Computed values

compound; system; functional; remark; dopant site energy relative to the mid-film position (negative = more stable) [eV per Al]
a free-standing (-111) film of 6 cation layers cut from monoclinic (P21/c) ZrO2; with 2 H2O taken up on each face, doped with 1 Al for Zr and 1 interstitial H per 44 Å² cell, dopants in the second cation layer; r²SCAN on r²SCAN+rVV10 geometries; the same calculation in r2SCAN+rVV10 missed its lab check; -0.062
a free-standing (001) film of 6 cation layers cut from monoclinic (P21/c) HfO2; 2×1 cell, bare, doped with 1 Al for Hf and 1 F for O per 53 Å² cell, dopants in the second cation layer; LDA on r²SCAN+rVV10 geometries; the same calculation in r2SCAN+rVV10 missed its lab check; -0.295